Simulation summary

WCl₆(g) + 3 HCHO(g) → W(s) + 3 CO(g) + 6 HCl(g) by ωB97M(2) with measured sublimation enthalpies (remark: the same calculation in ωB97M-V missed its lab check) → reaction enthalpy at 298 K 0.25 eV
reaction Ni(iPr-dad)2(g) + 2 H2(g) + 2 SiH4(g) → NiSi2(s) + 8 C2H4(g) + 4 NH3(g), iPr-dad: 1,4-diisopropyl-1,4-diazabutadiene by ωB97M-V with measured sublimation enthalpies and rev-vdW-DF2's formation energy of the solid (remark: this method missed its lab check) → reaction enthalpy at 298 K 0.61 eV
reaction Co(acac)2(g) + 6 HCOOH(g) → Co(s) + 16 CO(g) + 13 H2(g), acac: acetylacetonate by ωB97M(2) with measured sublimation enthalpies (remark: the same calculation in ωB97M-V missed its lab check) → reaction enthalpy at 298 K 13.42 eV
the reaction TaH3Cp2(g) + Si2H6(g) → TaSi2(s) + 2 CpH(g) + 7/2 H2(g) by ωB97M-V with measured sublimation enthalpies and rev-vdW-DF2's formation energy of the solid (remark: this method missed its lab check) → reaction enthalpy at 298 K -0.85 eV
reaction Ni(CH2CHCH2)Cp(g) + 3 CH3CH(CH3)OH(g) → Ni(s) + 3 CH3C(CH3)O(g) + 8/3 CH3CHCH2(g) by ωB97M-V with measured sublimation enthalpies (remark: this method missed its lab check) → reaction enthalpy at 298 K -0.87 eV
reaction Pt(CH3)2(cod)(g) + (CH3)3CNH2(g) → Pt(s) + CH3C(CH2)NH2(g) + 11/2 C2H4(g), cod: 1,5-cyclooctadiene by ωB97M-V with measured sublimation enthalpies (remark: this method missed its lab check) → reaction enthalpy at 298 K 2.76 eV
the reaction Ir(C2H4)2(acac)(g) → Ir(s) + 2 CH2CO(g) + 2 C2H4(g) + 1/2 C2H2(g) + H2(g), acac: acetylacetonate by ωB97M(2) with measured sublimation enthalpies (remark: the same calculation in ωB97M-V missed its lab check) → reaction enthalpy at 298 K 4.42 eV
Co₂Si(s) growth from Co₂(CO)₈ and SiH₂Cl₂ vapors with 8 CO and 2 HCl as gaseous by-products per formula unit by ωB97M-V with measured sublimation enthalpies and rev-vdW-DF2's formation energy of the solid (remark: this method missed its lab check) → reaction enthalpy at 298 K 0.76 eV
the reaction Ru(cymene)(chd)(g) + 23/2 O3(g) → Ru(s) + 16 CO2(g) + 17/2 H2(g) + 5/2 H2O(g), chd: 1,3-cyclohexadiene, cymene: p-cymene by CCSD(T) with measured sublimation enthalpies → reaction enthalpy at 298 K -90.20 eV
overall reaction 5 TiF₄(g) + 13 SiH₃N(CH₃)₂(g) → Ti₅Si₃(s) + 13 CH₃NCH₂(g) + 10 SiF₂(g) + 26 H₂(g) by CCSD(T) with measured sublimation enthalpies and rev-vdW-DF2's formation energy of the solid → reaction enthalpy at 298 K 25.17 eV
reaction MoOCl4(g) + 7/3 SiH3CH3(g) → MoSi2(s) + 1/3 SiCl3CH3(g) + CO(g) + 3 H2(g) + CH4(g) + 3 HCl(g) by CCSD(T) with measured sublimation enthalpies and rev-vdW-DF2's formation energy of the solid → reaction enthalpy at 298 K -2.00 eV
reaction 1/2 [ScCl3]2(g) + 12 Al(CH3)2Cl(g) → Al3Sc(s) + 6 Al(CH3)Cl2(g) + 3 AlCl(g) + 18 CH3(g) by ωB97M(2) with measured sublimation enthalpies and rev-vdW-DF2's formation energy of the solid (remark: the same calculation in ωB97M-V missed its lab check) → reaction enthalpy at 298 K 37.19 eV
net deposition reaction WCl₅ (g) + 9⁄2 SiH₃N(CH₃)₂ (g) -> WSi₂ (s) + 9⁄2 HN(CH₃)₂ (g) + 5⁄2 SiCl₂ (g) + 9⁄2 H₂ (g) by CCSD(T) with measured sublimation enthalpies and rev-vdW-DF2's formation energy of the solid → reaction enthalpy at 298 K -0.14 eV
the reaction MoCp2Cl2(g) + 5/4 NH3(g) → Mo(s) + 7/4 CpH(g) + 5/4 HCN(g) + 2 HCl(g) by CCSD(T) with measured sublimation enthalpies → reaction enthalpy at 298 K 2.74 eV
the reaction Cu(hfac)(vtms)(g) + 7/2 [AlH(CH3)2]2(g) → CuAl2(s) + Al(hfac)(CH3)2(g) + 4 Al(CH3)3(g) + vtms(g) + 7/2 H2(g), hfac: hexafluoroacetylacetonate, vtms: vinyltrimethylsilane, SiC5H12 by CCSD(T) with measured sublimation enthalpies and rev-vdW-DF2's formation energy of the solid → reaction enthalpy at 298 K 0.04 eV
the reaction Ta(CH3O)5(g) + 9/2 Al(CH3)3(g) → Al3Ta(s) + 3/2 Al(CH3O)(CH3)2(g) + 7/2 CO(g) + 21/2 CH4(g) by ωB97M-V with measured sublimation enthalpies and rev-vdW-DF2's formation energy of the solid (remark: this method missed its lab check) → reaction enthalpy at 298 K -1.22 eV